Calculated properties

r²SCAN gives an O atom (bonded to 1 Ga and 3 Zn; 2.75 Å from the defect) at an O vacancy (charge +2; the missing O was bonded to 4 Zn; nearest metals Zn at 2.4 Å, Zn at 2.5 Å, Zn at 2.7 Å, Zn at 2.8 Å and Zn at 3.2 Å) in amorphous Ga-Zn-O with Ga:Zn = 1:2 (remark: not checked against measurements; a learned potential made the glass; without the cell's charged background, about 0.2 eV higher per unit of positive charge; with the core hole its sign may differ) an initial-state O 1s core-level binding energy shift relative to the O average in the defect-free film of 0.77 eV and an O 1s BE shift (initial state only, same atom, defective minus pristine) of 0.33 eV. r²SCAN gives the H–Hf complex (Hᵢ–Hf_Al) in alpha-aluminium oxide (R-3c) (net magnetization 1 μB (q = -1), 0 μB (q = -2), metastable geometry for q = -1) a mass-weighted displacement ΔQ between charge states -1 and -2 of 4.95 amu^½ Å and a maximum displacement of any atom between the q = -1 and q = -2 geometries of 0.61 Å.